First-principles data

Crystal	Space group	Method	Result
ZnNi₂O₄	I4₁/a	r2SCAN+U	MFP above which phonons contribute half of κL at 300 K from the Boltzmann transport equation with r²SCAN+U 111.5 nm; relative weight of four-phonon processes in the scattering of heat-conducting phonons at 300 K (r2SCAN+U Boltzmann transport) 2.6 %
Rb₅GdMo₄O₁₆	P2/m	r2SCAN+U	MFP above which phonons contribute half of κL at 300 K from the Boltzmann transport equation with r²SCAN+U 3.9 nm; relative weight of four-phonon processes in the scattering of heat-conducting phonons at 300 K (r2SCAN+U Boltzmann transport) 33.7 %; normalised phonon thermal conductivity κph/κph,bulk at grain size d = 50 nm and T = 300 K (r2SCAN+U) 92.5 %
LiNi₃AlO₅	C2/m	r2SCAN+U	MFP above which phonons contribute half of κL at 300 K from the Boltzmann transport equation with r²SCAN+U 51.5 nm; 4ph share of the scattering rate of heat-carrying phonons (r2SCAN+U, 300 K) 9.93 %
Ni₄TiGeO₈	F4̄3m	r2SCAN+U	MFP above which phonons contribute half of κL at 300 K from the Boltzmann transport equation with r²SCAN+U 132.0 nm; relative weight of four-phonon processes in the scattering of heat-conducting phonons at 300 K (r2SCAN+U Boltzmann transport) 3.1 %
orthorhombic calcium manganite	-	r2SCAN+U	MFP above which phonons contribute half of κL at 300 K from the Boltzmann transport equation with r²SCAN+U 40.5 nm; relative weight of four-phonon processes in the scattering of heat-conducting phonons at 300 K (r2SCAN+U Boltzmann transport) 7.0 %; enhancement of lattice thermal conductivity by isotopic purification at 300 K (r2SCAN+U) 0.61 %
Ca₃MgFe₂(CO₃)₆	P1̄	r2SCAN+U	MFP above which phonons contribute half of κL at 300 K from the Boltzmann transport equation with r²SCAN+U 14.5 nm; relative weight of four-phonon processes in the scattering of heat-conducting phonons at 300 K (r2SCAN+U Boltzmann transport) 13.2 %
MgV₂O₅	Cmcm	r2SCAN+U	MFP above which phonons contribute half of κL at 300 K from the Boltzmann transport equation with r²SCAN+U 29.3 nm; relative weight of four-phonon processes in the scattering of heat-conducting phonons at 300 K (r2SCAN+U Boltzmann transport) 20.0 %
CuMg₄O₂(AsO₄)₂	P1̄	r2SCAN+U	MFP above which phonons contribute half of κL at 300 K from the Boltzmann transport equation with r²SCAN+U 55.6 nm; relative weight of four-phonon processes in the scattering of heat-conducting phonons at 300 K (r2SCAN+U Boltzmann transport) 6.2 %
In2V2O7	C2/m	r2SCAN+U	MFP above which phonons contribute half of κL at 300 K from the Boltzmann transport equation with r²SCAN+U 27.0 nm; relative weight of four-phonon processes in the scattering of heat-conducting phonons at 300 K (r2SCAN+U Boltzmann transport) 7.3 %
SrMgFe(PO₄)₂	P1̄	r2SCAN+U	MFP above which phonons contribute half of κL at 300 K from the Boltzmann transport equation with r²SCAN+U 5.5 nm; relative weight of four-phonon processes in the scattering of heat-conducting phonons at 300 K (r2SCAN+U Boltzmann transport) 19.0 %
Mg₂Mn₃O₈	P6₃mc	r2SCAN+U	MFP above which phonons contribute half of κL at 300 K from the Boltzmann transport equation with r²SCAN+U 73.6 nm; relative weight of four-phonon processes in the scattering of heat-conducting phonons at 300 K (r2SCAN+U Boltzmann transport) 2.0 %; enhancement of lattice thermal conductivity by isotopic purification at 300 K (r2SCAN+U) 0.7 %
Cu₂NiO₂	C2/c	r2SCAN+U	MFP above which phonons contribute half of κL at 300 K from the Boltzmann transport equation with r²SCAN+U 15.0 nm; relative weight of four-phonon processes in the scattering of heat-conducting phonons at 300 K (r2SCAN+U Boltzmann transport) 16.0 %
α-nickel orthosilicate	-	r2SCAN+U	MFP above which phonons contribute half of κL at 300 K from the Boltzmann transport equation with r²SCAN+U 59.8 nm; relative weight of four-phonon processes in the scattering of heat-conducting phonons at 300 K (r2SCAN+U Boltzmann transport) 3.0 %
tetragonal copper chromite	I4₁/amd	r2SCAN+U	MFP above which phonons contribute half of κL at 300 K from the Boltzmann transport equation with r²SCAN+U 18.1 nm; relative weight of four-phonon processes in the scattering of heat-conducting phonons at 300 K (r2SCAN+U Boltzmann transport) 16.1 %
NiO (nickel oxide)	Fm3̄m	r2SCAN+U	MFP above which phonons contribute half of κL at 300 K from the Boltzmann transport equation with r²SCAN+U 161.2 nm; relative weight of four-phonon processes in the scattering of heat-conducting phonons at 300 K (r2SCAN+U Boltzmann transport) 9.0 %; enhancement of lattice thermal conductivity by isotopic purification at 300 K (r2SCAN+U) 4.0 %
BiNiO₄	I4₁md	r2SCAN+U	MFP above which phonons contribute half of κL at 300 K from the Boltzmann transport equation with r²SCAN+U 35.9 nm; relative weight of four-phonon processes in the scattering of heat-conducting phonons at 300 K (r2SCAN+U Boltzmann transport) 6.0 %